single gas-phase pair of neutral Cu and Ta atoms, in the lowest electronic state located by scalar-relativistic r2SCAN -> E<sub>HOMO</sub> at R = 0.8 Å -4.82 eV, E<sub>HOMO</sub> at R = 0.9 Å -4.67 eV, E<sub>HOMO</sub> at R = 1 Å -4.53 eV, E<sub>HOMO</sub> at R = 1.1 Å -4.38 eV, E<sub>HOMO</sub> at R = 1.2 Å -4.19 eV, E<sub>HOMO</sub> at R = 1.3 Å -3.98 eV
single gas-phase pair of neutral Be and Hf atoms, in the lowest electronic state located by scalar-relativistic r2SCAN -> E<sub>HOMO</sub> at R = 1 Å -4.97 eV, E<sub>HOMO</sub> at R = 1.1 Å -4.99 eV, E<sub>HOMO</sub> at R = 1.2 Å -4.98 eV, E<sub>HOMO</sub> at R = 1.3 Å -4.90 eV, E<sub>HOMO</sub> at R = 1.4 Å -4.71 eV, E<sub>HOMO</sub> at R = 1.5 Å -4.42 eV
single gas-phase pair of neutral Mo and Bi atoms, in the lowest electronic state located by scalar-relativistic r2SCAN -> E<sub>HOMO</sub> at R = 1.5 Å -3.83 eV, E<sub>HOMO</sub> at R = 1.6 Å -3.37 eV, E<sub>HOMO</sub> at R = 1.8 Å -4.12 eV, E<sub>HOMO</sub> at R = 2 Å -4.70 eV, E<sub>HOMO</sub> at R = 2.2 Å -5.08 eV, E<sub>HOMO</sub> at R = 2.4 Å -5.26 eV
an isolated pair of neutral Mo and Cd atoms, lowest electronic state found by scalar-relativistic r2SCAN -> E<sub>HOMO</sub> at R = 0.35 Å -4.75 eV, E<sub>HOMO</sub> at R = 0.4 Å -4.13 eV, E<sub>HOMO</sub> at R = 0.45 Å -4.11 eV, E<sub>HOMO</sub> at R = 0.5 Å -5.03 eV, E<sub>HOMO</sub> at R = 0.6 Å -4.17 eV, E<sub>HOMO</sub> at R = 0.7 Å -3.31 eV
single gas-phase pair of neutral V and Ru atoms, in the lowest electronic state located by scalar-relativistic r2SCAN -> E<sub>HOMO</sub> at R = 1.2 Å -3.27 eV, E<sub>HOMO</sub> at R = 1.3 Å -2.94 eV, E<sub>HOMO</sub> at R = 1.4 Å -2.56 eV, E<sub>HOMO</sub> at R = 1.5 Å -2.95 eV, E<sub>HOMO</sub> at R = 1.6 Å -3.24 eV, E<sub>HOMO</sub> at R = 1.8 Å -3.56 eV
single gas-phase pair of neutral Ne and Sr atoms, in the lowest electronic state located by scalar-relativistic r2SCAN -> E<sub>HOMO</sub> at R = 1.8 Å -3.28 eV, E<sub>HOMO</sub> at R = 2 Å -3.30 eV, E<sub>HOMO</sub> at R = 2.2 Å -3.32 eV, E<sub>HOMO</sub> at R = 2.4 Å -3.35 eV, E<sub>HOMO</sub> at R = 2.6 Å -3.38 eV, E<sub>HOMO</sub> at R = 2.8 Å -3.41 eV
single gas-phase pair of neutral Tc and La atoms, in the lowest electronic state located by scalar-relativistic r2SCAN -> E<sub>HOMO</sub> at R = 0.8 Å -2.54 eV, E<sub>HOMO</sub> at R = 0.9 Å -2.33 eV, E<sub>HOMO</sub> at R = 1 Å -3.06 eV, E<sub>HOMO</sub> at R = 1.1 Å -3.77 eV, E<sub>HOMO</sub> at R = 1.2 Å -5.26 eV, E<sub>HOMO</sub> at R = 1.3 Å -5.11 eV
single gas-phase pair of neutral Zn and Tl atoms, in the lowest electronic state located by scalar-relativistic r2SCAN -> E<sub>HOMO</sub> at R = 0.8 Å -5.40 eV, E<sub>HOMO</sub> at R = 0.9 Å -5.62 eV, E<sub>HOMO</sub> at R = 1 Å -5.02 eV, E<sub>HOMO</sub> at R = 1.1 Å -5.54 eV, E<sub>HOMO</sub> at R = 1.2 Å -5.34 eV, E<sub>HOMO</sub> at R = 1.3 Å -5.09 eV
neutral Pd atom interacting with a second neutral Pd atom in vacuum, in the lowest electronic state located by scalar-relativistic r2SCAN -> E<sub>HOMO</sub> at R = 1.4 Å -4.21 eV, E<sub>HOMO</sub> at R = 1.5 Å -3.96 eV, E<sub>HOMO</sub> at R = 1.6 Å -4.37 eV, E<sub>HOMO</sub> at R = 1.8 Å -4.83 eV, E<sub>HOMO</sub> at R = 2 Å -5.27 eV, E<sub>HOMO</sub> at R = 2.2 Å -4.52 eV
single gas-phase pair of neutral Co and Se atoms, in the lowest electronic state located by scalar-relativistic r2SCAN -> E<sub>HOMO</sub> at R = 2 Å -5.58 eV
single gas-phase pair of neutral Au and Tl atoms, in the lowest electronic state located by scalar-relativistic r2SCAN -> E<sub>HOMO</sub> at R = 1 Å -6.74 eV, E<sub>HOMO</sub> at R = 1.1 Å -6.48 eV, E<sub>HOMO</sub> at R = 1.2 Å -5.80 eV, E<sub>HOMO</sub> at R = 1.3 Å -5.03 eV, E<sub>HOMO</sub> at R = 1.4 Å -4.42 eV, E<sub>HOMO</sub> at R = 1.5 Å -4.02 eV
single gas-phase pair of neutral Cr and Cu atoms, in the lowest electronic state located by scalar-relativistic r2SCAN -> E<sub>HOMO</sub> at R = 0.25 Å -4.71 eV, E<sub>HOMO</sub> at R = 0.3 Å -6.02 eV, E<sub>HOMO</sub> at R = 0.35 Å -5.41 eV, E<sub>HOMO</sub> at R = 0.4 Å -6.18 eV, E<sub>HOMO</sub> at R = 0.45 Å -5.28 eV, E<sub>HOMO</sub> at R = 0.5 Å -4.20 eV
an isolated pair of neutral Cr and Te atoms, lowest electronic state found by scalar-relativistic r2SCAN -> E<sub>HOMO</sub> at R = 2.2 Å -4.47 eV
single gas-phase pair of neutral Ca and Ti atoms, in the lowest electronic state located by scalar-relativistic r2SCAN -> E<sub>HOMO</sub> at R = 0.2 Å -7.96 eV, E<sub>HOMO</sub> at R = 0.25 Å -5.30 eV, E<sub>HOMO</sub> at R = 0.3 Å -5.04 eV, E<sub>HOMO</sub> at R = 0.35 Å -4.23 eV, E<sub>HOMO</sub> at R = 0.4 Å -4.69 eV, E<sub>HOMO</sub> at R = 0.45 Å -5.90 eV
an isolated pair of neutral P and La atoms, lowest electronic state found by scalar-relativistic r2SCAN -> E<sub>HOMO</sub> at R = 0.25 Å -3.71 eV, E<sub>HOMO</sub> at R = 0.3 Å -3.33 eV, E<sub>HOMO</sub> at R = 0.35 Å -3.60 eV, E<sub>HOMO</sub> at R = 0.4 Å -3.75 eV, E<sub>HOMO</sub> at R = 0.45 Å -3.73 eV, E<sub>HOMO</sub> at R = 0.5 Å -4.26 eV
an isolated pair of neutral In and Ta atoms, lowest electronic state found by scalar-relativistic r2SCAN -> E<sub>HOMO</sub> at R = 0.4 Å -4.64 eV, E<sub>HOMO</sub> at R = 0.45 Å -4.35 eV, E<sub>HOMO</sub> at R = 0.5 Å -3.99 eV, E<sub>HOMO</sub> at R = 0.6 Å -3.78 eV, E<sub>HOMO</sub> at R = 0.7 Å -4.35 eV, E<sub>HOMO</sub> at R = 0.8 Å -3.81 eV
single gas-phase pair of neutral Li and Zn atoms, in the lowest electronic state located by scalar-relativistic r2SCAN -> E<sub>HOMO</sub> at R = 2.2 Å -2.97 eV, E<sub>HOMO</sub> at R = 2.4 Å -3.03 eV, E<sub>HOMO</sub> at R = 2.6 Å -3.08 eV
single gas-phase pair of neutral H and C atoms, in the lowest electronic state located by scalar-relativistic r2SCAN -> E<sub>HOMO</sub> at R = 0.05 Å -9.03 eV, E<sub>HOMO</sub> at R = 0.07 Å -9.08 eV, E<sub>HOMO</sub> at R = 0.1 Å -9.06 eV, E<sub>HOMO</sub> at R = 0.125 Å -8.96 eV, E<sub>HOMO</sub> at R = 0.15 Å -8.78 eV, E<sub>HOMO</sub> at R = 0.2 Å -8.29 eV
single gas-phase pair of neutral Mn and Te atoms, in the lowest electronic state located by scalar-relativistic r2SCAN -> E<sub>HOMO</sub> at R = 1.3 Å -5.01 eV, E<sub>HOMO</sub> at R = 1.4 Å -4.97 eV, E<sub>HOMO</sub> at R = 1.5 Å -5.12 eV, E<sub>HOMO</sub> at R = 1.6 Å -5.16 eV, E<sub>HOMO</sub> at R = 1.8 Å -5.12 eV, E<sub>HOMO</sub> at R = 2 Å -5.15 eV
single gas-phase pair of neutral Mo and Ba atoms, in the lowest electronic state located by scalar-relativistic r2SCAN -> E<sub>HOMO</sub> at R = 2.4 Å -3.06 eV, E<sub>HOMO</sub> at R = 2.6 Å -3.10 eV
single gas-phase pair of neutral He and Ca atoms, in the lowest electronic state located by scalar-relativistic r2SCAN -> E<sub>HOMO</sub> at R = 0.6 Å -3.97 eV, E<sub>HOMO</sub> at R = 0.7 Å -4.01 eV, E<sub>HOMO</sub> at R = 0.8 Å -3.93 eV, E<sub>HOMO</sub> at R = 0.9 Å -3.80 eV, E<sub>HOMO</sub> at R = 1 Å -3.68 eV, E<sub>HOMO</sub> at R = 1.1 Å -3.59 eV
single gas-phase pair of neutral Br and Cs atoms, in the lowest electronic state located by scalar-relativistic r2SCAN -> E<sub>HOMO</sub> at R = 0.7 Å -3.62 eV, E<sub>HOMO</sub> at R = 0.8 Å -3.12 eV, E<sub>HOMO</sub> at R = 0.9 Å -2.80 eV, E<sub>HOMO</sub> at R = 1 Å -2.42 eV, E<sub>HOMO</sub> at R = 1.1 Å -2.05 eV, E<sub>HOMO</sub> at R = 1.2 Å -2.58 eV
single gas-phase pair of neutral He and Hg atoms, in the lowest electronic state located by scalar-relativistic r2SCAN -> E<sub>HOMO</sub> at R = 0.1 Å -4.07 eV, E<sub>HOMO</sub> at R = 0.125 Å -4.04 eV, E<sub>HOMO</sub> at R = 0.15 Å -4.01 eV, E<sub>HOMO</sub> at R = 0.2 Å -3.98 eV, E<sub>HOMO</sub> at R = 0.25 Å -3.95 eV, E<sub>HOMO</sub> at R = 0.3 Å -3.88 eV
single gas-phase pair of neutral N and Re atoms, in the lowest electronic state located by scalar-relativistic r2SCAN -> E<sub>HOMO</sub> at R = 0.2 Å -3.72 eV, E<sub>HOMO</sub> at R = 0.25 Å -3.69 eV, E<sub>HOMO</sub> at R = 0.3 Å -3.74 eV, E<sub>HOMO</sub> at R = 0.35 Å -4.11 eV, E<sub>HOMO</sub> at R = 0.4 Å -4.41 eV, E<sub>HOMO</sub> at R = 0.45 Å -4.48 eV